First-principles data

first transition state in the aqueous oxidation of the Si-Si bond of SiH2(OH)-Si(GeH3)3 (a cluster model of SiGe) by peracetic acid, 3 further explicit waters, etchant at 1 mol/L, multistep oxidation; at this point: Si-O forms and 2 H transfers
functional: ωB97M-V/SMD//B3LYP-D4
bond order (Wiberg) of the Si–Si linkage to the departing fragment: 0.90
charge of the central Si in Knizia's intrinsic atomic orbital scheme: 0.91 e
IAO partial charge of the leaving silicon atom: -0.11 e
forming-bond Si–O Wiberg index: 0.38

hydroxylated monoclinic ZrO2(-111), with 4.5 bridging OH per nm², etch step HF(g) → F (on 1 Zr) + H (on 1 O) (HF splitting its H-F bond, starting over Zr and O), 1.33 nm² cell
functional: HSE06-D3(BJ)//r²SCAN+rVV10
remark: not checked against measurements
energy of adsorption before reaction (negative = favourable): -0.87 eV
relative energy of the product (separated reactants = 0): -1.33 eV

β-Si₃N₄(0001) with NH₂ at 6.0 × 10¹⁴ cm⁻² and NH at 6.0 × 10¹⁴ cm⁻², reaction N-SiH(NMe2)2* + NH2 → N-Si(NMe2)2* + NH3 (hydrogen abstraction by a radical; following N-H* + SiH(NMe2)3 → N-SiH(NMe2)2* + HNMe2; the grafted Si is bonded to one NH of the surface), 1.50 nm² cell
functional: r²SCAN+rVV10
remark: not checked against measurements; no other adsorption site was searched
pre-reaction adsorption energy (negative = energetically favorable): -0.23 eV

bare Ru(0001), reaction Ta(NtBu)(NMe2)3 → C10H26N4Ta* + H* (by C-H scission; Ta(NtBu)(NMe2)3 = (tert-butylimido)tris(dimethylamido)tantalum) at a full inhibitor layer of aniline (bound by aniline → C6H6N* + ½ H2; 1.9 per nm²), 1.57 nm² cell
functional: r²SCAN+rVV10
remark: not checked against measurements
transition-state level, with the zero of energy at the separated reactants: -0.41 eV
activation energy from the adsorbed state: 0.74 eV
ΔE_TS, inhibited minus uninhibited surface, each at its best site: 3.18 eV
reaction energy before product desorption, relative to the separated reactants: -1.14 eV